Relaxed structures from a DFT study of interstitial Pd at the 30° Shockley partial in Si (Fd-3m)

They can include metastable forms and reference structures, such as a clean host or a free molecule. Learned potentials proposed many of the starting structures, and made any amorphous part.

The defect in the dipole's cell (PdSi576), relaxed in r2SCAN:
577
Lattice="20.5541 -18.8822 0.9265 19.5229 18.8822 -0.7957 0 0 15.3992" pbc="T T T"
Si 11.993 9.028 -0.317
Si 27.567 9.826 -0.264
Si 25.381 6.673 -0.171
Si 25.362 9.021 -0.182
Si 14.233 9.808 -0.201
Si 14.259 12.175 -0.181
Si 16.551 3.531 -0.083
Si 23.224 3.53 -0.067
Si 16.5 5.887 -0.149
Si 23.171 5.883 -0.121
Si 18.726 6.667 -0.121
Si 18.707 9.023 -0.137
Si 20.931 9.806 -0.133
Si 20.939 12.163 -0.105
Si 23.159 12.949 -0.131
Si 16.501 12.952 -0.116
Si 23.194 15.305 -0.066
Si 21.017 2.74 -0.043
Si 16.56 15.312 -0.045
Si 18.802 16.105 -0.019
Si 12.38 -0.411 0.141
Si 18.916 -0.398 0.085
Si 14.552 0.389 0.069
Si 21.121 0.386 0.066
Si 12.423 -2.779 0.266
Si 25.759 -2.749 0.257
Si 28.087 -6.663 0.406
Si 10.289 -6.035 0.435
Si 10.284 -3.727 0.436
Si 30.322 -5.841 0.508
Si 30.326 -3.451 0.454
Si 8.048 -6.725 0.555
Si 5.878 -2.773 0.67
Si 32.596 -2.72 0.821
Si 5.952 -0.392 0.848
Si 3.788 0.409 0.939
Si 39.553 -0.409 1.063
Si 37.363 0.397 1.112
Si 4.064 2.763 1.161
Si 6.333 3.529 1.243
Si 32.805 -0.376 1.252
Si 6.377 5.894 1.319
Si 33.109 3.606 1.422
Si 33.134 5.946 1.477
Si 8.626 6.646 1.519
Si 30.894 2.887 1.64
Si 28.695 6.729 1.618
Si 28.686 9.065 1.636
Si 10.876 9.838 1.581
Si 9.187 -0.625 1.716
Si 10.95 2.693 1.681
Si 13.137 5.879 1.682
Si 26.499 5.906 1.747
Si 15.358 9.029 1.737
Si 13.174 3.515 1.763
Si 26.523 3.555 1.816
Si 19.842 5.88 1.814
Si 15.368 6.667 1.76
Si 22.059 6.664 1.804
Si 22.038 9.017 1.789
Si 17.59 9.809 1.784
Si 24.253 9.8 1.753
Si 24.254 12.149 1.776
Si 17.607 12.168 1.812
Si 19.837 12.952 1.829
Si 24.477 0.39 1.949
Si 17.679 2.743 1.865
Si 24.334 2.744 1.865
Si 19.896 3.526 1.872
Si 19.888 15.31 1.899
Si 22.113 16.106 1.883
Si 15.597 -0.4 2.043
Si 22.272 -0.402 1.984
Si 28.802 -0.392 1.974
Si 11.247 0.367 2.038
Si 17.803 0.391 2.006
Si 17.966 -16.116 2.09
Si 20.191 -15.32 2.075
Si 20.24 -12.963 2.149
Si 20.178 -3.536 2.115
Si 15.726 -2.754 2.129
Si 22.396 -2.755 2.122
Si 15.822 -12.158 2.201
Si 22.47 -12.179 2.167
Si 15.822 -9.809 2.228
Si 22.486 -9.82 2.197
Si 18.038 -9.027 2.192
Si 24.719 -9.042 2.245
Si 18.016 -6.674 2.18
Si 24.707 -6.681 2.225
Si 13.572 -5.904 2.243
Si 20.233 -5.891 2.171
Si 13.528 -3.552 2.193
Si 26.899 -3.531 2.225
Si 30.874 0.607 2.234
Si 11.388 -9.062 2.349
Si 26.938 -5.894 2.304
Si 9.17 -2.884 2.328
Si 29.123 -2.714 2.312
Si 29.201 -9.853 2.404
Si 11.376 -6.725 2.371
Si 31.451 -6.662 2.466
Si 6.942 -5.956 2.5
Si 6.961 -3.618 2.546
Si 33.699 -5.905 2.659
Si 33.743 -3.54 2.731
Si 7.257 0.365 2.696
Si 36.012 -2.773 2.812
Si 2.718 -0.407 2.857
Si 0.527 0.398 2.907
Si 36.285 -0.417 3.027
Si 34.118 0.387 3.106
Si 7.478 2.705 3.15
Si 34.195 2.765 3.298
Si 32.027 6.715 3.421
Si 9.748 3.432 3.537
Si 29.781 3.71 3.546
Si 9.753 5.824 3.478
Si 29.787 6.021 3.544
Si 11.993 9.029 3.534
Si 11.989 6.648 3.579
Si 14.231 9.813 3.65
Si 27.58 9.816 3.589
Si 14.318 2.735 3.73
Si 27.643 2.766 3.728
Si 16.495 5.882 3.702
Si 23.18 5.883 3.728
Si 18.721 6.665 3.73
Si 25.39 6.681 3.68
Si 18.707 9.022 3.712
Si 25.366 9.029 3.67
Si 20.931 9.807 3.717
Si 14.253 12.183 3.672
Si 20.946 12.164 3.742
Si 16.495 12.954 3.739
Si 23.168 12.951 3.717
Si 21.02 2.741 3.809
Si 16.544 3.525 3.77
Si 23.225 3.529 3.787
Si 16.547 15.314 3.813
Si 23.216 15.308 3.779
Si 18.788 16.106 3.837
Si 18.955 -0.397 3.923
Si 25.518 -0.402 3.925
Si 21.159 0.388 3.905
Si 27.688 0.399 3.872
Si 21.276 -16.116 3.993
Si 16.881 -15.315 4.037
Si 23.518 -15.322 4.02
Si 19.057 -2.751 4.03
Si 12.227 -0.429 4.048
Si 14.44 0.386 3.951
Si 16.918 -12.959 4.108
Si 23.576 -12.963 4.094
Si 19.137 -12.173 4.082
Si 19.145 -9.816 4.113
Si 21.369 -9.034 4.118
Si 21.35 -6.678 4.105
Si 16.903 -5.893 4.106
Si 23.575 -5.9 4.134
Si 16.849 -3.54 4.054
Si 23.524 -3.544 4.07
Si 12.416 -2.775 4.124
Si 25.743 -2.749 4.112
Si 25.818 -12.188 4.161
Si 12.508 -9.835 4.243
Si 25.844 -9.821 4.184
Si 14.713 -9.03 4.163
Si 14.693 -6.681 4.155
Si 28.084 -9.042 4.301
Si 28.092 -6.662 4.254
Si 10.245 -5.914 4.293
Si 10.225 -3.553 4.3
Si 30.344 -3.457 4.295
Si 8.045 -6.721 4.409
Si 30.331 -5.844 4.353
Si 5.919 -2.792 4.513
Si 6.134 -0.43 4.635
Si 32.629 -2.736 4.654
Si 3.927 0.391 4.742
Si 30.932 0.611 4.72
Si 32.985 -0.405 5.006
Si 39.491 -0.407 4.95
Si 37.297 0.396 5.011
Si 4.085 2.755 5
Si 6.347 3.519 5.076
Si 33.133 3.613 5.247
Si 6.386 5.887 5.16
Si 33.14 5.95 5.321
Si 30.934 2.861 5.37
Si 8.632 6.645 5.364
Si 10.875 9.841 5.431
Si 10.922 2.68 5.546
Si 13.127 5.868 5.535
Si 28.696 6.721 5.507
Si 28.688 9.058 5.506
Si 13.158 3.5 5.617
Si 26.499 5.9 5.6
Si 15.361 6.659 5.61
Si 15.356 9.023 5.584
Si 22.037 9.016 5.639
Si 17.59 9.804 5.633
Si 24.251 9.799 5.604
Si 24.249 12.147 5.632
Si 28.991 -0.358 5.711
Si 17.682 2.744 5.713
Si 24.341 2.744 5.718
Si 19.897 3.527 5.722
Si 26.538 3.547 5.652
Si 19.844 5.881 5.661
Si 22.061 6.664 5.651
Si 17.611 12.164 5.657
Si 19.841 12.951 5.675
Si 19.895 15.309 5.741
Si 22.123 16.107 5.722
Si 15.633 -0.401 5.849
Si 17.829 0.392 5.829
Si 24.438 0.39 5.844
Si 17.953 -16.117 5.948
Si 20.182 -15.319 5.931
Si 22.244 -0.403 5.863
Si 20.236 -12.962 6.001
Si 15.827 -12.155 6.047
Si 22.466 -12.174 6.019
Si 22.487 -9.815 6.047
Si 18.039 -9.026 6.043
Si 18.014 -6.673 6.034
Si 20.231 -5.892 6.024
Si 13.534 -3.556 6.041
Si 20.175 -3.538 5.968
Si 15.731 -2.755 5.971
Si 22.391 -2.756 5.976
Si 11.09 0.348 5.988
Si 15.823 -9.807 6.078
Si 24.721 -9.035 6.096
Si 24.715 -6.671 6.074
Si 13.576 -5.909 6.085
Si 26.95 -5.881 6.15
Si 26.918 -3.513 6.069
Si 29.155 -2.692 6.143
Si 11.388 -9.068 6.173
Si 11.379 -6.731 6.172
Si 29.202 -9.854 6.252
Si 31.446 -6.659 6.32
Si 9.144 -2.873 6.306
Si 6.936 -5.958 6.357
Si 6.943 -3.621 6.426
Si 33.692 -5.899 6.518
Si 33.732 -3.531 6.599
Si 7.092 0.394 6.65
Si 35.995 -2.766 6.673
Si 2.78 -0.406 6.652
Si 0.589 0.398 6.713
Si 36.156 -0.401 6.924
Si 9.142 -0.621 6.961
Si 33.948 0.421 7.023
Si 7.448 2.724 7.021
Si 34.159 2.783 7.158
Si 9.746 5.829 7.332
Si 32.031 6.716 7.27
Si 9.733 3.441 7.393
Si 29.849 3.545 7.375
Si 29.831 5.906 7.386
Si 11.985 6.648 7.43
Si 11.993 9.027 7.382
Si 27.568 9.823 7.437
Si 25.383 6.67 7.53
Si 25.363 9.019 7.518
Si 14.234 9.808 7.496
Si 14.26 12.174 7.516
Si 27.849 0.419 7.647
Si 14.33 2.735 7.576
Si 27.66 2.765 7.567
Si 16.549 3.531 7.618
Si 23.227 3.529 7.636
Si 16.5 5.888 7.55
Si 23.173 5.882 7.579
Si 18.725 6.667 7.579
Si 18.706 9.024 7.563
Si 20.93 9.806 7.568
Si 20.939 12.163 7.595
Si 16.502 12.951 7.582
Si 23.158 12.95 7.569
Si 23.193 15.306 7.634
Si 25.637 -0.397 7.738
Si 21.019 2.739 7.659
Si 16.561 15.311 7.654
Si 18.803 16.106 7.68
Si 21.291 -16.116 7.834
Si 12.38 -0.412 7.841
Si 18.916 -0.399 7.786
Si 14.552 0.388 7.769
Si 21.12 0.386 7.769
Si 16.863 -15.318 7.893
Si 23.531 -15.324 7.859
Si 23.582 -12.964 7.937
Si 19.132 -12.174 7.934
Si 16.841 -3.538 7.906
Si 23.533 -3.536 7.917
Si 19.049 -2.752 7.882
Si 16.91 -12.96 7.959
Si 25.825 -12.194 8.005
Si 19.146 -9.817 7.963
Si 25.846 -9.825 8.031
Si 14.708 -9.033 8.014
Si 21.37 -9.033 7.969
Si 14.683 -6.683 8.008
Si 21.356 -6.675 7.954
Si 16.893 -5.892 7.958
Si 23.582 -5.894 7.983
Si 12.423 -2.779 7.966
Si 25.76 -2.747 7.957
Si 12.494 -9.82 8.094
Si 28.084 -9.042 8.149
Si 28.089 -6.661 8.105
Si 10.289 -6.035 8.135
Si 10.284 -3.727 8.136
Si 30.33 -3.445 8.15
Si 30.325 -5.837 8.206
Si 8.049 -6.727 8.256
Si 5.877 -2.772 8.37
Si 32.602 -2.719 8.525
Si 5.952 -0.392 8.547
Si 3.787 0.409 8.638
Si 39.559 -0.409 8.758
Si 37.371 0.397 8.805
Si 4.064 2.764 8.86
Si 6.332 3.529 8.942
Si 32.827 -0.376 8.963
Si 6.377 5.894 9.018
Si 33.118 3.608 9.128
Si 33.136 5.946 9.176
Si 8.626 6.647 9.218
Si 30.909 2.874 9.342
Si 28.704 6.714 9.312
Si 28.69 9.053 9.332
Si 10.877 9.838 9.279
Si 9.186 -0.624 9.416
Si 10.95 2.693 9.381
Si 13.136 5.879 9.381
Si 26.507 5.896 9.443
Si 15.357 9.029 9.437
Si 13.173 3.516 9.463
Si 26.551 3.542 9.5
Si 19.843 5.88 9.513
Si 15.367 6.667 9.46
Si 22.06 6.664 9.504
Si 22.038 9.017 9.489
Si 17.589 9.809 9.484
Si 24.253 9.8 9.452
Si 24.254 12.149 9.475
Si 17.607 12.169 9.511
Si 19.836 12.953 9.529
Si 24.488 0.389 9.65
Si 17.679 2.743 9.565
Si 24.353 2.743 9.56
Si 19.896 3.526 9.571
Si 19.887 15.31 9.599
Si 22.113 16.107 9.582
Si 15.597 -0.401 9.743
Si 22.279 -0.401 9.684
Si 28.833 -0.38 9.653
Si 11.246 0.367 9.737
Si 17.802 0.391 9.707
Si 17.97 -16.116 9.787
Si 20.194 -15.319 9.772
Si 20.242 -12.962 9.847
Si 20.18 -3.536 9.815
Si 15.726 -2.754 9.829
Si 22.397 -2.754 9.822
Si 15.824 -12.157 9.901
Si 22.471 -12.178 9.865
Si 15.823 -9.808 9.927
Si 22.488 -9.819 9.896
Si 18.039 -9.026 9.891
Si 24.72 -9.04 9.944
Si 18.017 -6.673 9.879
Si 24.71 -6.678 9.924
Si 13.571 -5.906 9.942
Si 20.234 -5.89 9.87
Si 13.527 -3.553 9.892
Si 26.905 -3.527 9.923
Si 30.895 0.613 9.933
Si 11.388 -9.065 10.047
Si 26.942 -5.891 10.003
Si 9.17 -2.884 10.027
Si 29.13 -2.706 10.009
Si 29.201 -9.853 10.103
Si 11.376 -6.727 10.07
Si 31.452 -6.662 10.163
Si 6.942 -5.955 10.199
Si 6.961 -3.617 10.245
Si 33.702 -5.91 10.357
Si 33.749 -3.547 10.43
Si 7.256 0.365 10.396
Si 36.016 -2.775 10.511
Si 2.717 -0.406 10.557
Si 0.527 0.398 10.607
Si 36.305 -0.421 10.721
Si 34.147 0.384 10.802
Si 7.477 2.706 10.85
Si 34.211 2.764 10.998
Si 32.03 6.716 11.121
Si 9.748 3.432 11.236
Si 29.794 3.704 11.242
Si 9.753 5.824 11.178
Si 29.793 6.016 11.245
Si 11.993 9.029 11.234
Si 11.988 6.648 11.279
Si 14.231 9.813 11.35
Si 27.581 9.813 11.283
Si 14.318 2.735 11.429
Si 27.655 2.77 11.431
Si 16.494 5.883 11.401
Si 23.183 5.882 11.426
Si 18.721 6.665 11.429
Si 25.393 6.676 11.375
Si 18.706 9.023 11.411
Si 25.368 9.025 11.366
Si 20.93 9.807 11.416
Si 14.253 12.182 11.373
Si 20.945 12.165 11.442
Si 16.495 12.954 11.439
Si 23.167 12.951 11.416
Si 21.025 2.741 11.504
Si 16.543 3.525 11.469
Si 23.233 3.528 11.479
Si 16.548 15.314 11.514
Si 23.215 15.309 11.478
Si 18.788 16.106 11.537
Si 18.957 -0.396 11.622
Si 25.541 -0.398 11.625
Si 21.162 0.388 11.603
Si 27.717 0.407 11.558
Si 21.276 -16.116 11.692
Si 16.891 -15.313 11.735
Si 23.518 -15.322 11.719
Si 19.057 -2.75 11.729
Si 12.226 -0.429 11.747
Si 14.439 0.386 11.65
Si 16.921 -12.957 11.806
Si 23.576 -12.963 11.794
Si 19.14 -12.171 11.781
Si 19.147 -9.814 11.812
Si 21.371 -9.033 11.818
Si 21.352 -6.676 11.804
Si 16.904 -5.892 11.805
Si 23.578 -5.898 11.833
Si 16.85 -3.539 11.753
Si 23.527 -3.541 11.769
Si 12.416 -2.775 11.823
Si 25.748 -2.748 11.811
Si 25.818 -12.188 11.86
Si 12.51 -9.835 11.942
Si 25.844 -9.821 11.883
Si 14.714 -9.029 11.862
Si 14.694 -6.68 11.855
Si 28.084 -9.041 12
Si 28.094 -6.662 11.953
Si 10.245 -5.914 11.992
Si 30.334 -5.843 12.05
Si 10.225 -3.554 11.999
Si 30.349 -3.455 11.994
Si 8.046 -6.723 12.106
Si 5.918 -2.792 12.212
Si 6.132 -0.43 12.335
Si 32.639 -2.743 12.352
Si 3.925 0.391 12.442
Si 30.982 0.59 12.389
Si 33.025 -0.417 12.694
Si 39.493 -0.408 12.652
Si 37.3 0.395 12.713
Si 4.083 2.755 12.7
Si 6.346 3.519 12.776
Si 33.155 3.622 12.945
Si 6.385 5.887 12.86
Si 33.151 5.957 13.018
Si 30.964 2.885 13.06
Si 8.631 6.645 13.064
Si 10.875 9.841 13.131
Si 10.922 2.68 13.245
Si 13.127 5.868 13.235
Si 28.695 6.729 13.2
Si 28.687 9.064 13.202
Si 13.158 3.5 13.317
Si 26.534 3.551 13.35
Si 26.499 5.903 13.299
Si 15.361 6.66 13.31
Si 22.062 6.663 13.349
Si 15.356 9.023 13.285
Si 22.037 9.016 13.337
Si 17.589 9.804 13.333
Si 24.252 9.798 13.301
Si 24.25 12.146 13.329
Si 29.005 -0.397 13.397
Si 17.684 2.744 13.411
Si 24.34 2.745 13.414
Si 19.899 3.527 13.418
Si 19.845 5.881 13.36
Si 17.611 12.164 13.358
Si 19.841 12.951 13.375
Si 19.895 15.309 13.441
Si 22.123 16.107 13.422
Si 15.633 -0.401 13.547
Si 17.829 0.392 13.527
Si 24.444 0.392 13.537
Si 17.955 -16.117 13.648
Si 20.183 -15.319 13.632
Si 22.248 -0.402 13.559
Si 20.236 -12.962 13.701
Si 22.465 -12.175 13.719
Si 15.834 -12.148 13.746
Si 22.486 -9.816 13.747
Si 18.042 -9.022 13.742
Si 18.016 -6.671 13.733
Si 20.233 -5.89 13.723
Si 13.534 -3.555 13.741
Si 20.177 -3.536 13.667
Si 15.732 -2.754 13.67
Si 22.393 -2.755 13.674
Si 11.09 0.348 13.687
Si 15.827 -9.801 13.778
Si 24.72 -9.037 13.796
Si 24.713 -6.675 13.773
Si 13.577 -5.908 13.784
Si 26.947 -5.887 13.849
Si 26.915 -3.521 13.768
Si 29.153 -2.715 13.847
Si 11.389 -9.066 13.871
Si 11.38 -6.73 13.871
Si 29.202 -9.854 13.952
Si 31.445 -6.658 14.019
Si 9.144 -2.874 14.005
Si 6.936 -5.959 14.054
Si 6.943 -3.622 14.124
Si 33.692 -5.902 14.219
Si 33.733 -3.535 14.299
Si 7.091 0.394 14.35
Si 35.995 -2.765 14.374
Si 2.779 -0.406 14.354
Si 0.586 0.398 14.417
Si 36.155 -0.4 14.627
Si 9.142 -0.621 14.66
Si 33.945 0.42 14.719
Si 7.448 2.723 14.72
Pd 30.262 1.208 14.761
Si 34.161 2.781 14.858
Si 9.746 5.829 15.032
Si 32.045 6.728 14.967
Si 9.733 3.441 15.093
Si 29.806 3.617 15.085
Si 29.837 5.958 15.089
Si 11.984 6.648 15.13
Si 14.331 2.736 15.275
Si 27.626 2.789 15.287
Si 25.626 -0.398 15.437
Si 27.837 0.427 15.366
Si 21.29 -16.116 15.535
Si 16.863 -15.319 15.594
Si 23.53 -15.324 15.559
Si 23.581 -12.965 15.638
Si 19.132 -12.174 15.634
Si 16.842 -3.536 15.605
Si 23.532 -3.537 15.617
Si 19.05 -2.751 15.581
Si 16.91 -12.96 15.659
Si 25.824 -12.195 15.705
Si 19.146 -9.817 15.663
Si 25.845 -9.826 15.731
Si 14.712 -9.028 15.713
Si 21.37 -9.033 15.669
Si 14.685 -6.679 15.708
Si 21.355 -6.675 15.653
Si 16.896 -5.889 15.657
Si 23.581 -5.895 15.682
Si 12.498 -9.81 15.793
Si 28.083 -9.044 15.849
